Simulation summary

r²SCAN predicts that a (1 1 0) slab of dihafnium nitride (Hf₂N) (No. 136) has an electron work function of 3.57 eV.
r²SCAN gives TbHf₂Co₉ (No. 166) (remark: 4f levels left out) a calculated band gap of 0.00 eV.
r²SCAN gives sodium indium double tungstate (NaInW₂O₈) (No. 13) a ΔEf of -2.27 eV per atom.
HSE gives Re₃Se₇Br₇ (No. 159) a calculated band gap of 2.12 eV.
LDA gives Zr₆FeBi₂ (11-20) (No. 189) (NSP calculation) a surface energy per unit area of 1.46 J/m^2.
an optimally tuned hybrid (PBE-based) predicts that bismuth tungsten oxide (Bi₂WO₆) (No. 41) has a short-range HFX fraction αSR (tuned) of 18.6 % and a mean-square spread of the Wannier orbital chosen for optimal tuning of 1.87 Å².
r²SCAN predicts that Ba₂ZnO₃ (No. 15) has an E_f(V_O) at the surface of 4.22 eV.
r2SCAN+rVV10 gives TiTaSe₄ (0 0 1) (No. 10) a surface energy per unit area of 0.19 J/m^2.
r²SCAN gives Y₂CuGe₃ (No. 69) a ΔEf of -0.73 eV per atom.
r2SCAN+rVV10 gives Ba₂Cu₂ThS₅ (No. 12) a mass density of 5.59 g/cc, a decomposition energy ΔEd (compound minus competing phases) of -42 meV per atom and an atomization energy per atom of 5.26 eV per atom.
HSE06 with spin-orbit coupling gives In₅SnSb₃Te (No. 1) a calculated band gap of 0.09 eV.
GGA-PBEsol predicts that Ti₄As₃ (6 1 1) (No. 220) has a surface energy per unit area of 1.54 J/m^2.